Within LDA, the GaAuMg2Se4(100) surface (space group I-42m) (11.9 Å film) (remark: doubtful: it includes the strain energy of another functional's geometry) is found to have a surface energy σ of 0.7 J m⁻².
Within optPBE-vdW, the CuFrAs(010) surface (space group C2/m) (8.3 Å film) (remark: doubtful: it includes the strain energy of another functional's geometry) is found to have a surface energy σ of 0.6 J m⁻².
the MoV2Nb8(100) surface (space group C2/m) (15.1 Å film) was studied in HSEsol (remark: doubtful: it includes the strain energy of another functional's geometry), where its surface energy σ equals 2.9 J m⁻².
Within SevenNet-0 (machine-learned potential), the (110) surface of Ti4Al5 (space group I4/mmm) (6.1 Å film) is found to have a surface energy σ of 1.6 J m⁻².
The (010) surface of Hf5Zn (space group Cmmm) (6.5 Å film) was studied in r²SCAN, where its surface energy σ equals 2.2 J m⁻².
The (110) surface of MoPt2Ag (space group P4/mmm) (5.9 Å film) was studied in HSE06 (remark: doubtful: it includes the strain energy of another functional's geometry), where its surface energy σ equals 2.1 J m⁻².
Within HSE06, the Ga2In3P3Sb2(010) surface (space group Cm) (8.4 Å film) is found to have a surface energy σ of 0.5 J m⁻².
the Sn2Al2La3(100) surface (space group Immm) (11.0 Å film) was studied in PBEsol, where its surface energy σ equals 1.1 J m⁻².
The (010) surface of CaMg3Zn (space group P21/m) (6.4 Å film) was studied in r²SCAN, where its surface energy σ equals 0.8 J m⁻².
Within r2SCAN+SOC, the Hf2MgC(11-20) surface (space group R-3m) (9.8 Å film) (remark: doubtful: it includes the strain energy of another functional's geometry) is found to have a surface energy σ of 2.2 J m⁻².
Within PBEsol, the Sn2Mg2Ca2Ba(10-11) surface (space group R-3m) (8.7 Å film) is found to have a surface energy σ of 0.8 J m⁻².
Within PBEsol+D3(BJ), the beta-KBH4(001) surface (13.0 Å film) (remark: doubtful: it includes the strain energy of another functional's geometry) is found to have a surface energy σ of 0.3 J m⁻².
Within SevenNet-0 (machine-learned potential), the (001) surface of Au2Ag (space group I4/mmm) (18.4 Å film) is found to have a surface energy σ of 0.7 J m⁻².
the Zn2Pd5Si(100) surface (space group Pbam) (5.4 Å film) was studied in PBEsol, where its surface energy σ equals 1.7 J m⁻².
the W8Nb2Ta(001) surface (space group C2/m) (13.7 Å film) was studied in r²SCAN, where its surface energy σ equals 3.7 J m⁻².
Within HISS, the In3PAs2(10-10) surface (space group P-3m1) (3.4 Å film) (remark: doubtful: it includes the strain energy of another functional's geometry) is found to have a surface energy σ of 0.5 J m⁻².